Simulation summary

When a Zn atom (neighbours O at 1.97, 2.05, 2.05 and 2.09 Å; H at 1.72 Å; nearest metal In at 2.91 Å; 1.72 Å from the defect) at interstitial H (charge -1; as H on metal; nearest metals Zn at 1.7 Å, In at 1.8 Å, Zn at 2.8 Å, In at 2.8 Å and Ga at 2.9 Å) in amorphous InGaZnO4 is calculated with HSE06 ΔSCF on r2SCAN geometries (remark: not checked against measurements; a learned potential made the glass; usually not the lowest form at this charge; without the cell's charged background, about 0.2 eV higher per unit of positive charge), the ΔBE(Zn 2p) relative to the Zn mean in the defect-free film is -0.19 eV.